Computed values

* amorphous SnO2, interstitial F, mean over sites: DFT-HSE06 (remark: this method missed its lab check; a learned potential made the glass; often inside a band) vertical transition level (0 → -1) relative to the valence band maximum 3.00 eV, EC − Et, vertical transition 0 → -1 -0.71 eV
* amorphous GeO2, Co on Ge's site, mean over sites: DFT-HSE06 (remark: this method missed its lab check; a learned potential made the glass) vertical transition level (-2 → -1) relative to the valence band maximum 3.48 eV, EC − Et, vertical transition -2 → -1 1.75 eV